With r²SCAN, we obtain for Pb6SSe5 in C2/m a volume of 29.0 Å³ per atom. With optPBE-vdW, we obtain for Zr$_2$ZnN in #63 a volume of 15.9 Å³ per atom. Calculations on Li$_3$MgW$_2$Pd$_{18}$ in #107 with r²SCAN yield a volume of 14.7 Å³ per atom. With MACE-MPA-0 (machine-learned potential), we obtain for MgCo$_2$As$_2$ in #69 a volume of 15.3 Å³ per atom. With GGA-PBEsol, we obtain for Pb2CdSTe2 in P-3m1 a volume of 28.5 Å³ per atom. Calculations on Hf3TiPt6 in Amm2 with r²SCAN yield a volume of 17.1 Å³ per atom. With r²SCAN, we obtain for CoAs2O6 in P-31m (remark: not the ground state) a volume of 9.9 Å³ per atom. With PET-MAD-S 1.6 (machine-learned potential), we obtain for RaSr2PdO5 in Immm a volume of 15.6 Å³ per atom.